{"compound": "gaseous TiCl2(OEt)", "system": "name: dichloro(ethoxo)titanium", "method": "ωB97M-V//ωB97X-D3(BJ)", "Ti 3d character of the added electron's orbital in the geometry-optimised anion [%]": 85, "Cl 3p character of the added electron's orbital in the geometry-optimised anion [%]": 9, "residual weight of the relaxed anion's extra-electron orbital after projecting out the occupied free-atom shells [%]": 6, "root-mean-square radius of the excess electron's orbital at the optimized anion geometry [angstrom]": 1.2}
{"compound": "amorphous InGaZnO4 with 6.9 OH per nm²", "system": "full inhibitor layer of butanethiol (bound by BuSH + OH* → C4H9S* + H2O), 1.16 nm² cell, 5.2 molecules per nm²", "method": "r2SCAN+rVV10", "remark": "one patch of a glass that a learned potential made; the slab has a lower form", "largest opening diameter after removal of the most weakly bound molecule [angstrom]": 1.9, "van der Waals footprint of the molecules as a fraction of the surface area": 0.97, "largest pinhole diameter [angstrom]": 1.3, "mean h_top of the molecules, measured from the surface [angstrom]": 5.5}
{"compound": "otherwise clean Si(001)-2×1, with one Ge atom just under the site", "system": "reaction PH2* → PH* + H* (decomposition of an adsorbed fragment; the group's H moves to a surface Si atom that is two bonds from its site, and its P atom bonds to a surface Si atom that is bonded to its site) at the two atoms of one dimer (Si-PH2 and Si-H), 2.36 nm² cell", "method": "transition-state theory on r2SCAN+rVV10", "remark": "this method missed its lab check on barriers; a bare dimer is flat rather than buckled in some state", "lg(k/s⁻¹) at 400 °C": 7.0, "lg(k/s⁻¹) at 600 °C": 8.3, "lg(k/s⁻¹) at 800 °C": 9.1, "lg(k/s⁻¹) at 1000 °C": 9.7}
{"compound": "amorphous SiOCN containing 11 atomic percent hydrogen (modeled as Si40O40N18C10H14)", "system": "reaction Si-C + H2 → Si-H + H-C of one molecule with one Si-C bond, at one 1.99 Å bond picked for a low transition state, with the attacked Si bonded to 2 O, 1 N and 1 C, and the leaving C to 4 Si at angles of 101°, 109° and 119° to the bond, at the transition state", "method": "r2SCAN+rVV10", "remark": "the glass is a bond-switching model; other bonds change too", "net Bader charge of the silicon atom under attack [e]": 3.12, "Bader charge on the leaving C atom [e]": -2.58, "Bader charge of the molecule-derived attacking H [e]": -0.13, "net Bader charge on the transferring H [e]": -0.04}
{"compound": "amorphous In-Ga-O with In:Ga = 1:1", "system": "O atom (bonded to 1 In and 2 Ga at 1.81 to 2.14 Å), defect-free, quenched sample 1", "method": "r2SCAN with semicore states", "remark": "such values missed their lab check; a learned potential made the glass", "¹⁷O quadrupolar coupling constant C_Q [MHz]": 4.30}
{"compound": "Zr(NMe2)4 adsorbed on Si(111), with one H on each top Si atom", "system": "coverage 0.87 per nm², intact", "method": "HSE06-D3//r2SCAN+rVV10", "remark": "not checked against measurements", "binding energy to the surface (negative if bound) [eV]": -0.78}
{"compound": "(101) surface of α-cristobalite SiO2 with 4.9 Q³ silanols/nm²", "system": "band of the O-H stretch of weakly hydrogen-bonded OH bonded to Si (one mode per cell) at the reacting site after the step O-H* + GaMe3 → O-GaMe2* + CH4, 1.6 nm² cell", "method": "r2SCAN+rVV10", "remark": "such values missed their lab check in r2SCAN+rVV10; the product may have lower forms", "harmonic vibrational wavenumber ν̃ [cm^-1]": 3636, "harmonic wavenumber ν̃ of the deuterated analogue (D instead of H) [cm^-1]": 2649}
{"compound": "bare Ru(0001) surface", "system": "reaction Ta(NMe2)5 → C10H29N5Ta* + H* (by C-H scission; Ta(NMe2)5 = pentakis(dimethylamido)tantalum) at a full inhibitor layer of (dimethylamino)trimethylsilane (bound by SiMe3(NMe2) → SiC5H14N* + ½ H2; 1.9 per nm²), 1.57 nm² cell, gas at 10 Pa", "method": "transition-state theory on rev-vdW-DF2//r2SCAN+rVV10", "remark": "not checked against measurements; an unconfirmed saddle; assumes that the H is carried off; the inhibitors move aside, over an unknown barrier; with estimated vibrations", "log10(net TOF / s⁻¹) at 150 °C, without competing reactions": -9.3, "log10(net TOF / s⁻¹) at 250 °C, without competing reactions": -8.6, "log10(net TOF / s⁻¹) at 350 °C, without competing reactions": -8.1}
{"compound": "the gas-phase dissociative electron attachment e⁻ + GeOCl2 → GeCl2 + O⁻", "method": "B2GP-PLYP-D3(BJ)//ωB97X-D3(BJ)", "remark": "not checked against measurements", "thermodynamic energy threshold E_thr at 0 K [eV]": 1.97}
{"compound": "5-layer stack of WS2 in AbA BcB CaC AbA BaB stacking", "system": "sites lettered from the bottom, anions in capitals", "method": "HSE06 on r2SCAN+rVV10 geometries", "remark": "not checked against measurements", "CB edge position (K point) vs. top vacuum level [eV]": -3.948, "fraction of the CBM probability density in layer 1 from the bottom [%]": 100, "fraction of the CBM probability density in layer 2 from the bottom [%]": 0.00, "fraction of the CBM probability density in layer 3 from the bottom [%]": 0.00, "fraction of the CBM probability density in layer 4 from the bottom [%]": 0.00, "fraction of the CBM probability density in layer 5 from the bottom [%]": 0.00}
{"compound": "shorted metal-ferroelectric-metal structure of Pca2_1 Hf0.5Zr0.5O2(001) with Mo(110) as top and bottom electrodes", "system": "8 cation planes thick, ordered alloy, bcc Mo strained to fit the film, abrupt single-domain model, polarization counted from cubic fluorite, with W in place of all the outermost cations and 1 O added for each outermost cation at its top interface, at the top electrode", "method": "LDA on r2SCAN+rVV10 geometries", "remark": "the same calculation in r2SCAN+rVV10 missed its lab check; includes any change in the interface's bonding", "ΔΦB for electrons (P away from electrode − P toward electrode) [eV]": 0.77}
{"compound": "monoclinic ZrO2", "space_group": "P2_1/c", "system": "substitutional germanium on the zirconium site, charge -1, spin 1/2, about C1 symmetry, nucleus: O with 3 Zr at 2.08 to 2.19 Å, 2.57 Å from the atom with the most spin", "method": "HSE06", "remark": "this charge is never the stable one", "oxygen-17 hyperfine interaction tensor eigenvalue closest to zero [MHz]": -27.6, "¹⁷O HFC principal value Aii (second largest in magnitude) [MHz]": -27.7, "¹⁷O HFC principal value Aii (greatest in magnitude) [MHz]": -42.2, "core-polarization contribution to the ¹⁷O isotropic hyperfine coupling constant [MHz]": 3.36}
{"compound": "initially bare monoclinic HfO2 (-111) surface after exchanging 5.3 O nm⁻² for 2 Cl apiece", "system": "1.31 nm² cell", "method": "r2SCAN+rVV10", "remark": "a rebuilt layer, which a real surface needn't reach", "average Bader charge on added Cl atoms coordinated to 2 Hf [e]": -0.65, "average Cl–Hf distance for added Cl with 2 bonded Hf neighbours [angstrom]": 2.562}
{"compound": "isolated Mg⁰–Pb⁰ atom pair", "system": "lowest electronic state found, relative to the separate atoms", "method": "scalar-relativistic r2SCAN", "remark": "not checked against measurements", "E_int at R = 0.25 Å [eV]": 9308.2, "E_int at R = 0.3 Å [eV]": 5987.7, "E_int at R = 0.35 Å [eV]": 4047.2, "E_int at R = 0.4 Å [eV]": 2835.5, "E_int at R = 0.45 Å [eV]": 2030.8, "E_int at R = 0.5 Å [eV]": 1479.6}
{"compound": "B2 Mo3", "space_group": "P4/mbm", "system": "(110) top surface, current along [001], single crystal with fully diffuse surfaces", "method": "r2SCAN + a Boltzmann size-effect model", "remark": "not checked against measurements; its bulk resistivity comes from a calculation that missed its lab check", "resistivity of a 5 nm wide square wire at 295 K [μΩ-cm]": 51.0, "resistivity of a 10 nm wide square wire at 295 K [μΩ-cm]": 38.9, "resistivity of a 20 nm wide square wire at 295 K [μΩ-cm]": 32.9}
{"compound": "single Ru adatom on Cu(111) with both in-plane lattice constants reduced by 3%", "method": "PBEsol", "remark": "the same calculation in r2SCAN+rVV10 missed its lab check on metal adatoms", "Eb of the adatom relative to the free atom (negative = bound) [eV]": -3.900}